Calculated properties

We ran rSCAN on delta′-Ti2N [I41/amd] (+1.2% uniaxial strain along [001]) and found that its density of states within about 0.2 eV of the Fermi level is 0.413 states/eV per atom. When YCo3Ni2 [P6/mmm, #191] (spins parallel) is calculated with DFT (PBEsol), the density of states within about 0.2 eV of the Fermi level is 1.259 states/eV per atom, the spin polarisation near the Fermi level is -64.70 % and the largest spin moment on one atom is 1.431 μB. When Nb2Mo2AgCu3 [P4mm, #99] (+1.6% biaxial strain in the (001) plane) is calculated with revTPSS, the density of states within about 0.2 eV of the Fermi level is 0.767 states/eV per atom. We ran DFT (r2SCAN) on ordered Sn0.4Si0.2Ge0.4 [R3m, #160] (-2.4% biaxial strain in the (0001) plane) and found that its density of states within about 0.2 eV of the Fermi level is 0.116 states/eV per atom, its energy relative to the unstrained cell is 13.68 meV/atom and its mean in-plane stress, positive in tension is -3.270 GPa. When Ta2CrFeRu2 [C2/m] (+4.5% uniaxial strain along [100], other dimensions held) is calculated with MS-B86bl (remark: doubtful), the density of states within about 0.2 eV of the Fermi level is 1.189 states/eV per atom, the spin polarisation near the Fermi level is -14.80 % and the largest spin moment on one atom is 2.372 μB. When SrIr2Si2 [I4/mmm] (+3% uniaxial strain along [100]) is calculated with vdW-DF-C09, the density of states within about 0.2 eV of the Fermi level is 0.277 states/eV per atom, the energy relative to the unstrained cell is 10.87 meV/atom and the uniaxial stress, positive in tension is 6.681 GPa. When Pt3Ge [I4/mcm] is calculated with OFR2 (remark: doubtful: the average over energy may be far from the value at the Fermi level itself, and can even change the other way), the density of states within about 0.2 eV of the Fermi level is 0.258 states/eV per atom. When Ta3Ir4Ag [P4/mmm, #123] is calculated with WC, the density of states within about 0.2 eV of the Fermi level is 0.827 states/eV per atom. When KScRu2O6 [P4/mmm, #123] (at 6 GPa) is calculated with AM05, the density of states within about 0.2 eV of the Fermi level is 0.586 states/eV per atom. When TiAlO3 [R-3, #148] (+1.5% biaxial strain in the (0001) plane, other dimensions held) is calculated with DFT (r2SCAN), the density of states within about 0.2 eV of the Fermi level is 0.404 states/eV per atom, the spin polarisation near the Fermi level is 100 %, the largest spin moment on one atom is 0.862 μB and the mean in-plane stress, positive in tension is 8.003 GPa. We ran hybrid DFT (HSE06) on SnCdTeSe [P4/mmm, #123] and found that its density of states within about 0.2 eV of the Fermi level is 0.130 states/eV per atom. We ran hybrid DFT (HSE06) on SrPdAgAsSb [P4/nmm, #129] (on the lattice of SrPdCuAsSb) and found that its density of states within about 0.2 eV of the Fermi level is 0.293 states/eV per atom.